{"formula": "In6Te2Se3S", "sg": "Cm, no. 8", "xc": "HSE", "remark": "doubtful: it includes the strain energy of another functional's geometry", "enthalpy of mixing ΔH_mix from the Cm end members In6Se5S and In6Te5S [meV atom⁻¹]": 8.979}